{"compound": "Ta2VB4 (tantalum vanadium boride)", "space_group": "Immm", "system": "(0 1 5) facet", "method": "DFT-r2SCAN", "surface formation energy [J/m^2]": 2.89}
{"compound": "VTe3 (vanadium telluride)", "space_group": "Cmcm", "method": "r²SCAN+rVV10", "remark": "with most of the surface rearranged", "elongation of the equilibrium crystal shape": 1.1, "flatness of the Wulff polyhedron": 1.92, "dominant facet family's share of the equilibrium crystal shape (ECS) area [%]": 34, "average surface energy of the equilibrium crystal shape [J/m^2]": 0.34, "formation energy E_f of 5 nm NPs [eV atom⁻¹]": -0.175, "equilibrium morphology sphericity": 0.87}
{"compound": "PbIn2S4", "space_group": "Pnma", "method": "r²SCAN+rVV10", "crystal density [g/cm^3]": 6.04, "E_hull (compound itself excluded from the hull) [meV per atom]": -7, "energy of cohesion [eV atom⁻¹]": 3.73, "observed": "PbIn2S4 (monoclinic): density = 5.23 g/cm³ (calculated from X-ray cell)"}
{"compound": "Ba3MgNb2O9", "space_group": "P63/mmc", "method": "DFT-r2SCAN", "magnetic moment per atom [μB/atom]": 0.00}
{"compound": "CeGeOZn", "space_group": "P4/nmm", "system": "(1 0 2) facet", "method": "DFT-r2SCAN", "vacuum work function [eV]": 3.96}
{"compound": "Na2MnAs2 (sodium manganese arsenide)", "space_group": "Ibam", "system": "(0 1 0) facet", "method": "DFT-r2SCAN", "ΔE_ads of undissociated N2 at the r²SCAN level [eV]": -0.14}
{"compound": "As7Hg8MoP8", "space_group": "P1", "method": "r²SCAN+rVV10", "elastic shear modulus [GPa]": 11, "elastic modulus (E) [GPa]": 29}
{"compound": "Nb7Zn6 intermetallic", "space_group": "R-3m", "method": "DFT-r2SCAN", "cell volume per atom [Å³ per atom]": 15.9}
{"compound": "Ag8Ga7TiO16 (silver gallium titanium oxide)", "space_group": "R-3m", "system": "(01-15) facet", "method": "DFT-r2SCAN", "surface formation energy [J/m^2]": 0.85}
{"compound": "Y2ScN3 (yttrium scandium nitride)", "space_group": "P-3m1", "system": "Cu interstitial (Cu_i)", "method": "a hydrogen-like model (on r²SCAN's band mass)", "remark": "a hydrogen-like estimate", "donor level below the CBM [eV]": 0.00, "min(ET − EV, EC − ET) for the deepest defect level [eV]": 0.00}
{"compound": "LaPd6Te2 (lanthanum palladium telluride)", "space_group": "I4mm", "system": "(0 0 1) facet", "method": "DFT-r2SCAN", "surface formation energy [J/m^2]": 0.37}
{"compound": "Cs2CaCl4 (cesium calcium chloride)", "space_group": "I4/mmm", "method": "DFT-r2SCAN", "crystal density [g/cm^3]": 2.97, "E_hull (compound itself excluded from the hull) [meV per atom]": 0, "energy of cohesion [eV atom⁻¹]": 3.76}
{"compound": "ScRhAl intermetallic", "space_group": "Pnma", "system": "(1 0 1) facet", "method": "DFT-r2SCAN", "vacuum work function [eV]": 3.67}
{"compound": "Mn2SnCl6", "space_group": "P-31m", "method": "r²SCAN+U+rVV10", "K0 [GPa]": 42}
{"compound": "ordered ZnTe0.5Se0.5", "space_group": "P-4m2", "method": "HSE06 with spin-orbit coupling", "computed VBM–CBM gap [eV]": 1.73, "observed": "ZnTe0.5Se0.5 (alloy, F-43m): band gap = 2.12 eV"}
{"compound": "MnP-type PdGe", "space_group": "Pnma", "system": "(111) surface", "method": "DFT-r2SCAN", "surface formation energy [J/m^2]": 1.12}
{"compound": "KAuO", "space_group": "I4/mmm", "system": "neutral K vacancy", "method": "DFT-r2SCAN", "change in net spin moment caused by a single vacancy [μB]": 0.99}
{"compound": "hexagonal diamond elemental silicon", "method": "DFT-r2SCAN", "magnetic moment per atom [μB/atom]": 0.00}
{"compound": "Ca7AgPt24O48 (calcium silver platinum oxide)", "space_group": "Cmmm", "method": "DFT-r2SCAN", "elastic shear modulus [GPa]": 71, "elastic modulus (E) [GPa]": 192}
{"compound": "Cu3Hg2In3Te8 (copper mercury indium telluride)", "space_group": "P-4", "method": "DFT-HSE06", "computed Eg (direct) [eV]": 0.73, "bandgap calculated with spin–orbit coupling (SOC) [eV]": 0.47}
{"compound": "Mg14CdFeSi8O32", "space_group": "P-1", "method": "r²SCAN+U", "E_f [eV atom⁻¹]": -3.03}
{"compound": "Zr6NiTe2 (zirconium nickel telluride)", "space_group": "P-62m", "method": "DFT-r2SCAN", "elastic shear modulus [GPa]": 67, "elastic modulus (E) [GPa]": 169}
{"compound": "Cd3O2S", "space_group": "Cc", "method": "DFT-r2SCAN", "magnetic moment per atom [μB/atom]": 0.00}
{"compound": "Mo2Zn9Ga3 intermetallic", "space_group": "P-3m1", "method": "DFT-r2SCAN", "crystal density [g/cm^3]": 7.43, "E_hull (compound itself excluded from the hull) [meV per atom]": -43, "energy of cohesion [eV atom⁻¹]": 2.48, "N(EF) [per eV per atom]": 0.24}